Simulation summary

Formula, System, Method, Remark, Result
amorphous Al2O3 with 7.2 OH per nm², "full inhibitor layer of trimethoxy(phenyl)silane (bound by SiPh(OMe)3 + H* → SiC8H11O2* + CH4O), 1.11 nm² cell, 1.8 molecules per nm²", r²SCAN+rVV10, one patch of a glass that a learned potential made; sensitive to the site; the full layer is bonded otherwise than a lone molecule; the slab has a lower form, largest gap diameter with the least tightly bound molecule missing 5.1 Å; fractional surface coverage by the molecules' van der Waals spheres 0.85; diameter of the largest pinhole in the layer 2.3 Å; mean top-atom height of the adsorbed molecules above the surface 4.2 Å
clean TiN(100), "reaction SiMe2(nOct)(NMe2) → C12H28NSi* + H* (by C-H scission, with the H going to the surface's N; SiMe2(nOct)(NMe2) = (dimethylamino)dimethyl(octyl)silane), 1.78 nm² surface unit cell", RPBE//r²SCAN+rVV10, r2SCAN+rVV10 missed its lab check on barriers; crowded by its periodic images, barrier height measured from the adsorbed state 1.48 eV; TS energy relative to separated reactants 2.58 eV
bare ruthenium(0001), "reaction Hf(MeCp)2Me(OMe) → C14H19HfO* + H* (by C-H scission; Hf(MeCp)2Me(OMe) = methoxo(methyl)bis(methylcyclopentadienyl)hafnium), 1.01 nm² surface unit cell", r²SCAN+rVV10, crowded by its periodic images; other bonds change too, Bader net atomic charge of the reacting C at the saddle point -0.45 e; Bader net atomic charge of the reacting H at the saddle point -0.05 e
bare W(110), "HfCl4 adsorbed on a full inhibitor layer of benzenethiol (bound by PhSH → C6H5S* + ½ H2; 2.0 per nm²), 1.48 nm² cell", transition-state theory on r²SCAN+rVV10, not checked against measurements; with estimated vibrations, Arrhenius activation energy for molecular desorption (250 °C) 0.77 eV; log10 of the desorption prefactor of the molecularly adsorbed species in s⁻¹ at 250 °C 18.3; common logarithm of k_des in s⁻¹ for the molecularly adsorbed species leaving intact at 150 °C 9.1; common logarithm of k_des in s⁻¹ for the molecularly adsorbed species leaving intact at 250 °C 10.9; common logarithm of k_des in s⁻¹ for the molecularly adsorbed species leaving intact at 350 °C 12.1
non-crystalline Si3N4 with 4.3 surface NH2 and 4.3 surface NH per square nanometer, "reaction N-H* + Ru(EtCp)2 → N-Ru(EtCp)* + EtCpH (Ru(EtCp)2 = bis(ethylcyclopentadienyl)ruthenium) at a full inhibitor layer of (3-aminopropyl)triethoxysilane (bound by APTES → SiC9H22NO3* + H*; 1.7 per nm²), 1.16 nm² surface unit cell", HSE06-D3(BJ)//r²SCAN+rVV10, not checked against measurements; its edge-sharing tetrahedra may be unusually reactive; one patch of a glass that a learned potential made; the reference layer relaxed to a lower form; the slab has a lower form, "ΔE, separated reactants → adsorbed products 1.74 eV"
dimerized Si(100)-(2×1) slab bearing one OH per dimer along one side of the row and one H per dimer along the other, "reaction O-H* + MoCl5 → O-MoCl4* + HCl, 1.18 nm² surface unit cell", optB88-vdW//r²SCAN+rVV10, "r2SCAN+rVV10 missed its lab check on barriers; a lower, reacted state exists; includes a surface proton's move; other bonds change too", barrier height measured from the adsorbed state 0.69 eV
amorphous SiO2 with 4.1 OH per 100 Å² of surface, "reaction O-H* + CoCp(CO)2 → O-Co(CO)2* + CpH (CoCp(CO)2 = dicarbonyl(cyclopentadienyl)cobalt) at a full inhibitor layer of bis(dimethylamino)dimethylsilane (bound by SiMe2(NMe2)2 + H* → SiC4H12N* + C2H7N; 2.1 per nm²), 1.45 nm² surface unit cell", rev-vdW-DF2//r²SCAN+rVV10, not checked against measurements; one patch of a glass that a learned potential made; the slab has a lower form, "TS energy relative to separated reactants 1.70 eV; barrier height measured from the adsorbed state 2.30 eV; shift of the transition-state energy by the inhibitor, inhibited less uninhibited surface, each at its best site 0.54 eV; ΔE, separated reactants → adsorbed products 0.95 eV; ΔEr for non-interacting reactants going to non-interacting products 1.92 eV"
amorphous HfO2 with 6.7 OH per 100 Å² of surface, "reaction O-H* + HfCl4 → O-HfCl3* + HCl at a full inhibitor layer of 1,2-ethanedithiol (bound by ethanedithiol + OH* → C2H5S2* + H2O; 3.3 per nm²), less one molecule per cell,, surface cell area 1.19 nm², p = 10 Pa", transition-state theory on HSE06-D3(BJ)//r²SCAN+rVV10, not checked against measurements; an unconfirmed saddle; one patch of a glass that a learned potential made; with estimated vibrations, "activation energy for reaction out of the adsorbed state from the Arrhenius equation at 250 °C 1.00 eV; log10 of the first-order rate constant for reaction of the adsorbed species, in s⁻¹, at 250 °C 3.5; log10 of the reaction probability per impingement at T = 250 °C -0.1"
wurtzite CoO(0001) with 5.7 bridging OH per nm² (a model of native cobalt oxide), "reaction Ru(tmm)(CO)3 → C7H5O3Ru* + H* (by C-H scission, and then H2O leaves to the gas; Ru(tmm)(CO)3 = tricarbonyl(trimethylenemethane)ruthenium) at a full inhibitor layer of aniline (bound by aniline + OH* → C6H6N* + H2O; 3.6 per nm²), surface cell area 1.40 nm², p = 10 Pa", transition-state theory on HSE06-D3(BJ)//r²SCAN+rVV10, "not checked against measurements; an upper limit; from a constrained structure, not a true saddle; other bonds change too; with estimated vibrations", log10(k_−1/s⁻¹) for the reverse step at 250 °C 11.3
bare cobalt(0001), "reaction [C4H9S]* + CoCp(CO)2 → [C4H9S]Co(C5H5)(CO)* + CO (CoCp(CO)2 = dicarbonyl(cyclopentadienyl)cobalt) at a full inhibitor layer of butanethiol (bound by BuSH → C4H9S* + ½ H2; 6.1 per nm²), 1.47 nm² surface unit cell", optB88-vdW//r²SCAN+rVV10, "not checked against measurements; from a constrained structure, not a true saddle", TS energy relative to separated reactants 4.36 eV; barrier height measured from the adsorbed state 4.83 eV
disordered RuO2 on Ru(0001) with an OH density of 3.8 nm⁻² (ruthenium native-oxide model), "reaction Ru(EtCp)2 → C14H17Ru* + H* (by C-H scission, and then H2O leaves to the gas; Ru(EtCp)2 = bis(ethylcyclopentadienyl)ruthenium) at a full inhibitor layer of pyridine (bound by pyridine → pyridine*; 1.9 per nm²), less one molecule per cell,, surface cell area 1.57 nm², p = 10 Pa", transition-state theory on optB88-vdW//r²SCAN+rVV10, not checked against measurements; its electronic state is in doubt; one patch of a glass that a learned potential made; with estimated vibrations, kB T² d ln k_des/dT for the gaseous product at 250 °C 0.76 eV; log10 of the first-order rate constant for desorption of the gaseous product in s⁻¹ at 250 °C 6.0
bare Cu(111), "reaction Ru(EtCp)2 → C14H17Ru* + H* (by C-H scission; Ru(EtCp)2 = bis(ethylcyclopentadienyl)ruthenium) at a full inhibitor layer of butyl(dimethylamino)dimethylsilane (bound by SiMe2(nBu)(NMe2) → SiC8H20N* + ½ H2; 1.3 per nm²), less one molecule per cell,, 1.48 nm² cell, gas at 10 Pa", transition-state theory on optB88-vdW//r²SCAN+rVV10, "not checked against measurements; an unconfirmed saddle; the inhibitors move aside, over an unknown barrier; with estimated vibrations", "activation energy for reaction out of the adsorbed state from the Arrhenius equation at 250 °C 1.51 eV; log10 of the first-order rate constant for reaction of the adsorbed species, in s⁻¹, at 250 °C -0.6; log10(k_−1/s⁻¹) for the reverse step at 250 °C 9.3; log10 of the reaction probability per impingement at T = 250 °C -8.1"
"W native oxide, modeled as a-WO3 with 4.1 OH/nm²", "reaction O-[C5H13O2Si]* + MoO2Cl2 → O-MoO2Cl* + [C5H13O2Si]Cl at a full inhibitor layer of trimethoxy(propyl)silane (bound by Si(nPr)(OMe)3 + H* → SiC5H13O2* + CH4O; 2.0 per nm²), 1.46 nm² surface unit cell", HSE06-D3(BJ)//r²SCAN+rVV10, not checked against measurements; an unconfirmed saddle; one patch of a glass that a learned potential made, TS energy relative to separated reactants 1.03 eV; barrier height measured from the adsorbed state 1.77 eV
"Mo(110), with half a layer of O in threefold hollows (2×1)", "reaction [C4H9S]* + MoO2Cl2 → Cl* + [C4H9S]MoO2Cl at a full inhibitor layer of butanethiol (bound by BuSH → C4H9S* + ½ H2; 5.0 per nm²), 1.82 nm² cell", r²SCAN+rVV10, not checked against measurements, "ΔE, separated reactants → adsorbed products 0.49 eV"
hydroxylated rutile-type SnO2(110) with 4.7 μ1-OH and 4.7 μ2-OH per nm², "tricarbonyl(trimethylenemethane)ruthenium adsorbed on a full inhibitor layer of (dimethylamino)trimethylsilane (bound by SiMe3(NMe2) + H* → SiC3H9* + C2H7N; 2.3 per nm²), surface cell area 1.29 nm², p = 10 Pa", transition-state theory on rev-vdW-DF2//r²SCAN+rVV10, not checked against measurements; sensitive to the slab's thickness; with estimated vibrations, "log10(equilibrium coverage) of the molecularly adsorbed species at 250 °C, as a fraction of sites and with reactions neglected -11.2"
bare iridium(111), "MoCl5 adsorbed on a full inhibitor layer of aniline (bound by aniline → aniline*; 1.3 per nm²), less one molecule per cell,, 1.59 nm² surface unit cell", transition-state theory on rev-vdW-DF2//r²SCAN+rVV10, not checked against measurements; with estimated vibrations, Arrhenius activation energy for molecular desorption (400 °C) 3.59 eV; common logarithm of k_des in s⁻¹ for the molecularly adsorbed species leaving intact at 250 °C -15.6; common logarithm of k_des in s⁻¹ for the molecularly adsorbed species leaving intact at 400 °C -7.8; common logarithm of k_des in s⁻¹ for the molecularly adsorbed species leaving intact at 550 °C -2.9